DFT results

[RPBE//rev-vdW-DF2] SiI3OCH(CH3)2* dissociation to CH3CH(CH3)O* + SiI3* on Si-terminated TiSi2 (C54) (111) (remark: only an estimate, as no saddle converged; the reactant is unbound in this method, so this means little): reaction barrier measured from the adsorbed reactant = 1.12 eV
[rev-vdW-DF2] dissociation of adsorbed Mo(NH3)Br into adsorbed Mo(NH3) and Br on Mo/N-terminated β-Mo2N(001) (remark: this method missed its lab check): reaction barrier measured from the adsorbed reactant = 0.15 eV
[r²SCAN+rVV10//rev-vdW-DF2] the reaction chain-C6* → CCCCC* + C* on Si-terminated CoSi2(111), chain-C6: a chain of bare carbon atoms (remark: the same calculation in rev-vdW-DF2 missed its lab check; the surface itself rearranges): reaction barrier measured from the adsorbed reactant = 1.38 eV
[optB88-vdW//rev-vdW-DF2] reaction dmap* → CH3N(CH2)CH2CH(CH3)O* + H* on Ni(111), dmap: 1-dimethylamino-2-propoxide (remark: the same calculation in rev-vdW-DF2 missed its lab check): reaction barrier measured from the adsorbed reactant = 0.99 eV
[rev-vdW-DF2] the reaction Ir(C2H4)(Cp)* → Ir(Cp)* + C2H4* on Ir(111) (remark: this method missed its lab check; the barrier may be far too high, as the path may not begin at the reactant's lowest pose): reaction barrier measured from the adsorbed reactant = 1.02 eV
[r²SCAN+rVV10//rev-vdW-DF2] the reaction Ru(acac)(CO)* → Ru(CO)* + acac* on Ru(0001), acac: acetylacetonate (remark: the same calculation in rev-vdW-DF2 missed its lab check; DFT didn't follow the whole path): reaction barrier measured from the adsorbed reactant = 0.65 eV
[RPBE//rev-vdW-DF2] Al(CH3)F(ads) → Al(CH3)(ads) + F(ads) on the Rh(211) surface: reaction barrier measured from the adsorbed reactant = 0.57 eV
[RPBE//rev-vdW-DF2] oxygen transfer from adsorbed CO2 to the Si-terminated (10-11) surface of hexagonal MoSi2 to form adsorbed CO (remark: the reactant is unbound in this method, so this means little): reaction barrier measured from the adsorbed reactant = 0.23 eV
[r²SCAN+rVV10//rev-vdW-DF2] C2H5* → CH3* + CH2* on Al-terminated Al3Ti(110) (remark: the same calculation in rev-vdW-DF2 missed its lab check): reaction barrier measured from the adsorbed reactant = 1.63 eV
[optB88-vdW//rev-vdW-DF2] the reaction AlFI2* → AlFI* + I* on Al/Rh-terminated RhAl(110) (remark: the same calculation in rev-vdW-DF2 missed its lab check; a bond is so stretched that an adsorbate may be little more than its pieces): reaction barrier measured from the adsorbed reactant = 0.16 eV
[r²SCAN+rVV10//rev-vdW-DF2] CH3C(CH3)NC(CH3)(O)O(a) → CH3C(CH3)N(a) + CH3C(O)O(a) on the copper (111) surface (remark: the same calculation in rev-vdW-DF2 missed its lab check): reaction barrier measured from the adsorbed reactant = 0.26 eV
[rev-vdW-DF2] Si3H8* -> SiH3SiHSiH3* + H* on RhSi(011) with the MnP structure, Si-terminated, in the b < a < c setting (remark: this method missed its lab check; it probably has a faster way to split): reaction barrier measured from the adsorbed reactant = 0.85 eV, apparent activation energy relative to the gas-phase reactant = -0.27 eV
[r²SCAN+rVV10//rev-vdW-DF2] reaction Ti(CH3CH(CH2)CH3)(N(CH3)2)2Cl* → Ti(CH3C(CH2)CH3)(N(CH3)2)2Cl* + H* on Al-terminated γ-TiAl(110) (remark: the same calculation in rev-vdW-DF2 missed its lab check; the slab's lower magnetic state isn't used; further bonds break past the saddle): reaction barrier measured from the adsorbed reactant = 1.33 eV
[optB88-vdW//rev-vdW-DF2] the reaction SiH3N(CH3)2* → SiH2N(CH3)2* + H* on Mo(111) (remark: the same calculation in rev-vdW-DF2 missed its lab check; it probably has a faster way to split): reaction barrier measured from the adsorbed reactant = 0.02 eV, apparent activation energy relative to the gas-phase reactant = -2.22 eV
[rev-vdW-DF2] the reaction AlH(N(CH3)2)2* → AlH(N(CH3)2)* + N(CH3)2* on Al/Sc-terminated Al3Sc(111) (remark: this method missed its lab check): reaction barrier measured from the adsorbed reactant = 0.73 eV, apparent activation energy relative to the gas-phase reactant = -1.38 eV
[rev-vdW-DF2] Ta(NH2)Cl2* → TaCl2* + NH2* on TaN(10-11) (ε phase, N-term.) (remark: this method missed its lab check): reaction barrier measured from the adsorbed reactant = 0.70 eV
[r²SCAN+rVV10//rev-vdW-DF2] reaction Al(C2H5)3* → Al(C2H5)2* + C2H5* on Al/Ni-terminated NiAl(110) precovered with 5.3 C2H5 per nm², periodic surface cell of 0.94 square nanometres (remark: the same calculation in rev-vdW-DF2 missed its lab check on clean surfaces' barriers; the layer rearranges into a lower form than its reference; an adsorbed state may be short-lived; counts from the reactant's rearranged layer; the top may be too high, as its layer is in a higher form than the reactant's): reaction barrier measured from the adsorbed reactant = 1.57 eV
[RPBE//rev-vdW-DF2] reaction Ti(NH2)(Cp)* → Ti(NH2)* + (Cp)* on N/Ti-terminated TiN(100): reaction barrier measured from the adsorbed reactant = 2.39 eV
[r²SCAN+rVV10//rev-vdW-DF2] reaction Co(iPr-amd)* → Co(CH3CH(CH2)NC(CH3)NCH(CH3)CH3)* + H* on Co(0001), iPr-amd: N,N'-diisopropylacetamidinate (remark: the same calculation in rev-vdW-DF2 missed its lab check; its magnetic state may differ from rev-vdW-DF2's): reaction barrier measured from the adsorbed reactant = 1.03 eV
[RPBE//rev-vdW-DF2] loss of one H atom from adsorbed SiH2Br2 to the surface, forming SiHBr2* and H*, on Si-terminated Mo3Si(110) (remark: it probably has a faster way to split; the top lies below the separated reactants or products): reaction barrier measured from the adsorbed reactant = 0.12 eV, apparent activation energy relative to the gas-phase reactant = -0.70 eV
[optB88-vdW//rev-vdW-DF2] loss of one H atom from adsorbed CH3CH(CH3)C(CH3)CH3 to the surface, forming CH3C(CH3)C(CH3)CH3* and H*, on Al-terminated RuAl(100) (remark: the same calculation in rev-vdW-DF2 missed its lab check): reaction barrier measured from the adsorbed reactant = 0.98 eV
[RPBE//rev-vdW-DF2] SiF4* → SiF3* + F* on Co/Si-terminated CoSi(100) (remark: DFT didn't follow the whole path; the reactant is unbound in this method, so this means little): reaction barrier measured from the adsorbed reactant = 1.16 eV